Simulation summary

According to DFT-r2SCAN, In substituting for Mn in cubic perovskite TlMnCl3 in Pm-3m (1 in 6) has a calculated widest gap near the Fermi level of 0.526 eV and a calculated gap between filled and empty levels of 0.070 eV.
According to r2SCANh, Cl substituting for F (site 1 of 5) in NaHf2VF11 in C2/m (1 in 22) has a calculated widest gap near the Fermi level of 3.408 eV, a calculated gap between filled and empty levels of 3.132 eV, a net spin moment of the cell of 6 μB and a largest spin moment on one atom of 2.443 μB.
According to DFT-HSE06, AlN in Fm-3m has a calculated widest gap near the Fermi level of 6.067 eV and a calculated gap between filled and empty levels of 6.067 eV. Measurements on AlN (hexagonal, P63mc) find a band gap of 6.3 eV.
According to PBEsol+D3(BJ), a Pb-on-Bi substitution in LaBiO2Te in I4mm (substitution level 1/5) (remark: doubtful: the moment doesn't fit the electron count, so bands are partly filled on this k-mesh) has a calculated widest gap near the Fermi level of 0.949 eV and a calculated gap between filled and empty levels of 0.000 eV.
At the DD-RSH-CAM level, CaV2O5 in P2_1/m shows a calculated widest gap near the Fermi level of 5.332 eV, a calculated gap between filled and empty levels of 5.332 eV and a largest spin moment on one atom of 0.815 μB.
According to r2SCAN+rVV10, a 2D sheet of Pb2CdO2I2 has a calculated widest gap near the Fermi level of 2.961 eV and a calculated gap between filled and empty levels of 2.961 eV.
At the vdW-DF-cx level, cubic pyrochlore Ca2Ta2O7 shows a calculated widest gap near the Fermi level of 2.270 eV and a calculated gap between filled and empty levels of 2.270 eV.
According to DD-RSH-CAM, In2AlP3 in Pm has a calculated widest gap near the Fermi level of 2.088 eV and a calculated gap between filled and empty levels of 2.088 eV.